Simulation summary

1. disodium oxalate in P2₁/c, (111̄) slab: DFT-r2SCAN γ_surf 0.30 J m⁻²
2. titanium antimonide (Ti₅Sb) in Cmmm, (001) slab: DFT-r2SCAN γ_surf 1.60 J m⁻²
3. Dy4NiAl in F-43m, (100) surface, no spin: DFT-r2SCAN γ_surf 1.27 J m⁻²
4. ordered Hg₀.₅Cd₀.₅Se₀.₅S₀.₅ in R3m, (011̄5) slab: DFT-r2SCAN (remark: may be polar) γ_surf 0.42 J m⁻²
5. NbRhSn in F-43m, (100) surface: DFT-r2SCAN γ_surf 2.21 J m⁻²
6. LaPt3Si in P4mm, (110) surface: DFT-r2SCAN γ_surf 1.33 J m⁻²
7. cobalt aluminum silicide (Co₂AlSi) in Fm3̄m, (211) slab: DFT-r2SCAN γ_surf 2.39 J m⁻²
8. IrCu₃ intermetallic in Pnma, (001) slab: DFT-r2SCAN γ_surf 2.08 J m⁻²
9. C15 LaRh₂ in Fd3̄m, (211) slab: DFT-r2SCAN γ_surf 1.64 J m⁻²
10. bismuth oxide (Bi₄O₇) in P1̄, (010) slab: r²SCAN+rVV10 γ_surf 0.77 J m⁻²
11. ordered CdTe₀.₂S₀.₈ in I4̄, (121) slab: r²SCAN+rVV10 γ_surf 0.67 J m⁻²
12. Fe₆CoAl intermetallic in P4/mmm, (111) slab: DFT-r2SCAN γ_surf 2.49 J m⁻²
13. copper cadmium gallium telluride (CuCd₂GaTe₄) in I4̄, (103) slab: DFT-r2SCAN γ_surf 0.40 J m⁻²
14. magnesium beryllium telluride (MgBeTe₂) in I4̄2d, (102) slab: DFT-r2SCAN γ_surf 0.37 J m⁻²
15. chalcopyrite cadmium germanium arsenide, (101) slab: r²SCAN+rVV10 γ_surf 0.81 J m⁻²
16. nickeline (nickel arsenide), (101̄0) slab, no spin: DFT-r2SCAN γ_surf 0.90 J m⁻²
17. Bi₃SbS₆ in P2₁/m, (301) slab: r²SCAN+rVV10 γ_surf 0.38 J m⁻²
18. magnesium zirconium oxide (MgZr₂O₅) in C2/c, (001) slab: DFT-r2SCAN γ_surf 1.16 J m⁻²
19. copper scandium sulfide (CuScS₂) in P3m1, (112̄0) slab: r²SCAN+rVV10 γ_surf 0.91 J m⁻²
20. Rb2AsCl5 in I4mm, (101) surface: r²SCAN+rVV10 γ_surf 0.16 J m⁻²
21. AlTi₄N₃ MAX phase, (101̄2) slab: DFT-r2SCAN γ_surf 2.16 J m⁻²
22. BaAl4S7 in Pmn21, (100) surface: DFT-r2SCAN γ_surf 0.59 J m⁻²
23. K2NiF4-type Sr₂FeO₄, (001) slab: DFT-r2SCAN γ_surf 0.65 J m⁻²
24. ordered Ba₀.₅Ca₀.₅Te₂ in P4/nbm, (212) slab: r²SCAN+rVV10 γ_surf 0.54 J m⁻²
25. chromium tantalum sulfide (CrTa₂S₆) in C2/m, (201̄) slab: DFT-r2SCAN γ_surf 0.04 J m⁻²
26. ordered Mn₃Ge₀.₅Si₀.₅ in P4/mmm, (112) slab: DFT-r2SCAN γ_surf 1.60 J m⁻²
27. Mn₂Al₁₃ intermetallic in P1̄, (111) slab: DFT-r2SCAN (remark: perhaps lowered by a distortion) γ_surf 1.19 J m⁻²
28. zirconium titanium carbide (ZrTiC) in C2/m, (101) slab: DFT-r2SCAN γ_surf 1.90 J m⁻²
29. KBiP₂S₆ in P2₁, (100) slab: r²SCAN+rVV10 γ_surf 0.27 J m⁻²
30. niobium gallium carbide (Nb₄GaC₂) in Cmcm, (131) slab: DFT-r2SCAN γ_surf 2.40 J m⁻²
31. GeI₂Cl₂ in C2/c, (100) slab: r²SCAN+rVV10 γ_surf 0.09 J m⁻²
32. manganese cobalt boride (MnCoB₃) in Cmcm, (170) slab: DFT-r2SCAN γ_surf 2.15 J m⁻²